cobalt–CH₃NC(CH₃)NCH₂ fragment on the Co/Si-terminated CoSi₂(110) surface by rev-vdW-DF2 => r_max(C–N), adsorbate-internal bonds 1.47 Å, length of the C–C bond in the adsorbed state 1.49 Å
Ti(N(CH3)2)4 adsorbed on Si-terminated C54-TiSi2(111) precovered with 17.6 Ti per nm², in-plane cell area 1.82 nm² by rev-vdW-DF2 (remark: the program warned about an electronic state) => r_max(C–N), adsorbate-internal bonds 1.48 Å
Mo(CH3C(CH2)(CH3)N)((CH3)3CN) adsorbed on Mo(321) by rev-vdW-DF2 => r_max(C–N), adsorbate-internal bonds 1.51 Å
Al(Me-amd)(CH₃)₂ adsorbed on Al/Ir-terminated IrAl(110), Me-amd: N,N'-dimethylacetamidinate by rev-vdW-DF2 => r_max(C–N), adsorbate-internal bonds 1.48 Å, length of the C–C bond in the adsorbed state 1.50 Å
Mo(CH3C(CH2)(CH3)N)((CH3)3CN)(N(CH3)2)2 adsorbed on Si-terminated tetragonal MoSi2(112) by rev-vdW-DF2 => r_max(C–N), adsorbate-internal bonds 1.49 Å
Co(iPr-dad) adsorbed on Co/Si-terminated CoSi(100), iPr-dad: 1,4-diisopropyl-1,4-diazabutadiene by rev-vdW-DF2 => r_max(C–N), adsorbate-internal bonds 1.51 Å, r_max(Co–C), adsorbate-internal bonds 2.15 Å
Ni(CH3N(CH3)CH2CHN(CH3)CH3)Cl2 adsorbed on Ni-terminated δ-Ni2Si(100) (axes b < a < c) by rev-vdW-DF2 (remark: some starts fell apart, so it may be short-lived) => r_max(C–N), adsorbate-internal bonds 1.49 Å, length of the C–C bond in the adsorbed state 1.53 Å, r_max(Ni–Cl), adsorbate-internal bonds 2.52 Å
Ni(iPr-amd)2 adsorbed on Ni/Si-terminated NiSi(111) precovered with 2.6 H per nm², 1.54 nm² cell, iPr-amd: N,N'-diisopropylacetamidinate by rev-vdW-DF2 (remark: the surface itself rearranges; the layer rearranges into a higher form than its reference, and a lower one may exist) => r_max(C–N), adsorbate-internal bonds 1.50 Å